{"formula": "CaMg2P2", "sg": "P-3m1", "xc": "diffusion Monte Carlo on cohesion (with LDA's fixed nodes)", "cohesive energy E_coh from diffusion quantum Monte Carlo [eV/atom]": 3.46}
{"formula": "brownmillerite-type dicalcium aluminate", "xc": "diffusion Monte Carlo on cohesion (with LDA's fixed nodes)", "cohesive energy E_coh from diffusion quantum Monte Carlo [eV/atom]": 6.08}
{"formula": "rhombohedral SrBaO2", "sg": "#166", "xc": "diffusion Monte Carlo on cohesion (with LDA's fixed nodes)", "cohesive energy E_coh from diffusion quantum Monte Carlo [eV/atom]": 5.08}
{"formula": "rhombohedral Al2CaAs2O7", "sg": "#155", "xc": "diffusion Monte Carlo on cohesion (with LDA's fixed nodes)", "cohesive energy E_coh from diffusion quantum Monte Carlo [eV/atom]": 5.37}
{"formula": "tetragonal BeMgSe2", "sg": "#122", "xc": "diffusion Monte Carlo on cohesion (with LDA's fixed nodes)", "cohesive energy E_coh from diffusion quantum Monte Carlo [eV/atom]": 3.75}
{"formula": "double perovskite ScBa2SbO6", "xc": "diffusion Monte Carlo on cohesion (with LDA's fixed nodes)", "cohesive energy E_coh from diffusion quantum Monte Carlo [eV/atom]": 5.71}
{"formula": "tetragonal Sc2CaF8", "sg": "#121", "xc": "diffusion Monte Carlo on cohesion (with LDA's fixed nodes)", "cohesive energy E_coh from diffusion quantum Monte Carlo [eV/atom]": 5.80}
{"formula": "glaserite-type tripotassium sodium diselenate", "sg": "#164", "xc": "diffusion Monte Carlo on cohesion (with LDA's fixed nodes)", "cohesive energy E_coh from diffusion quantum Monte Carlo [eV/atom]": 3.78}
{"formula": "CsCO2F", "sg": "P21/m", "xc": "diffusion Monte Carlo on cohesion (with LDA's fixed nodes)", "cohesive energy E_coh from diffusion quantum Monte Carlo [eV/atom]": 4.88}
{"formula": "monoclinic magnesium tetraphosphide (MgP4)", "sg": "#14", "xc": "diffusion Monte Carlo on cohesion (with LDA's fixed nodes)", "cohesive energy E_coh from diffusion quantum Monte Carlo [eV/atom]": 3.37}
{"formula": "AlSiSe3", "sg": "P-31m", "xc": "diffusion Monte Carlo on cohesion (with LDA's fixed nodes)", "cohesive energy E_coh from diffusion quantum Monte Carlo [eV/atom]": 3.94}
{"formula": "Mg2TeO5", "sg": "C2/c", "xc": "diffusion Monte Carlo on cohesion (with LDA's fixed nodes)", "cohesive energy E_coh from diffusion quantum Monte Carlo [eV/atom]": 4.39}
{"formula": "rhombohedral strontium hexafluorosilicate (SrSiF6)", "sg": "#166", "xc": "diffusion Monte Carlo on cohesion (with LDA's fixed nodes)", "cohesive energy E_coh from diffusion quantum Monte Carlo [eV/atom]": 5.32}
{"formula": "trigonal Mg2SrP2", "sg": "#164", "xc": "diffusion Monte Carlo on cohesion (with LDA's fixed nodes)", "cohesive energy E_coh from diffusion quantum Monte Carlo [eV/atom]": 3.42}
{"formula": "BaYSi4N7", "sg": "P63mc", "xc": "diffusion Monte Carlo on cohesion (with LDA's fixed nodes)", "cohesive energy E_coh from diffusion quantum Monte Carlo [eV/atom]": 6.01}
{"formula": "orthorhombic SrLiAs", "sg": "#62", "xc": "diffusion Monte Carlo on cohesion (with LDA's fixed nodes)", "cohesive energy E_coh from diffusion quantum Monte Carlo [eV/atom]": 3.22}
{"formula": "tetragonal Al2SiTe", "sg": "#122", "xc": "diffusion Monte Carlo on cohesion (with LDA's fixed nodes)", "cohesive energy E_coh from diffusion quantum Monte Carlo [eV/atom]": 3.74}
{"formula": "monoclinic BaP3", "sg": "#12", "xc": "diffusion Monte Carlo on cohesion (with LDA's fixed nodes)", "cohesive energy E_coh from diffusion quantum Monte Carlo [eV/atom]": 3.78}
{"formula": "tetragonal Mg5SeS4", "sg": "#139", "xc": "diffusion Monte Carlo on cohesion (with LDA's fixed nodes)", "cohesive energy E_coh from diffusion quantum Monte Carlo [eV/atom]": 3.85}
{"formula": "orthorhombic CsAsCl4", "sg": "#57", "xc": "diffusion Monte Carlo on cohesion (with LDA's fixed nodes)", "cohesive energy E_coh from diffusion quantum Monte Carlo [eV/atom]": 2.83}
{"formula": "monoclinic RbBSe3", "sg": "#14", "xc": "diffusion Monte Carlo on cohesion (with LDA's fixed nodes)", "cohesive energy E_coh from diffusion quantum Monte Carlo [eV/atom]": 3.61}
{"formula": "KMgBr3", "sg": "Pnma", "xc": "diffusion Monte Carlo on cohesion (with LDA's fixed nodes)", "cohesive energy E_coh from diffusion quantum Monte Carlo [eV/atom]": 3.233}
{"formula": "clinobarylite (Be2BaSi2O7)", "xc": "diffusion Monte Carlo on cohesion (with LDA's fixed nodes)", "cohesive energy E_coh from diffusion quantum Monte Carlo [eV/atom]": 6.33}
{"formula": "rhombohedral MgSb2Te4", "sg": "#166", "xc": "diffusion Monte Carlo on cohesion (with LDA's fixed nodes)", "cohesive energy E_coh from diffusion quantum Monte Carlo [eV/atom]": 2.777}
{"formula": "Cs3YF6", "sg": "I4/mmm", "xc": "diffusion Monte Carlo on cohesion (with LDA's fixed nodes)", "cohesive energy E_coh from diffusion quantum Monte Carlo [eV/atom]": 4.708}
{"formula": "tetragonal ZnSrAsF", "sg": "#129", "xc": "diffusion Monte Carlo on cohesion (with LDA's fixed nodes)", "cohesive energy E_coh from diffusion quantum Monte Carlo [eV/atom]": 3.71}
{"formula": "monoclinic Al2BeSiN4", "sg": "#7", "xc": "diffusion Monte Carlo on cohesion (with LDA's fixed nodes)", "cohesive energy E_coh from diffusion quantum Monte Carlo [eV/atom]": 5.80}
{"formula": "orthorhombic Ca2O2F2", "sg": "#64", "xc": "diffusion Monte Carlo on cohesion (with LDA's fixed nodes)", "cohesive energy E_coh from diffusion quantum Monte Carlo [eV/atom]": 4.88}
{"formula": "trigonal MgY6Si2Se14", "sg": "#143", "xc": "diffusion Monte Carlo on cohesion (with LDA's fixed nodes)", "cohesive energy E_coh from diffusion quantum Monte Carlo [eV/atom]": 4.91}
{"formula": "monoclinic Sr3BaSi4O12", "sg": "#5", "xc": "diffusion Monte Carlo on cohesion (with LDA's fixed nodes)", "cohesive energy E_coh from diffusion quantum Monte Carlo [eV/atom]": 6.178}
{"formula": "monoclinic Mg3SeS2", "sg": "#9", "xc": "diffusion Monte Carlo on cohesion (with LDA's fixed nodes)", "cohesive energy E_coh from diffusion quantum Monte Carlo [eV/atom]": 3.81}
{"formula": "tetragonal CdBeGe2P4", "sg": "#82", "xc": "diffusion Monte Carlo on cohesion (with LDA's fixed nodes)", "cohesive energy E_coh from diffusion quantum Monte Carlo [eV/atom]": 3.35}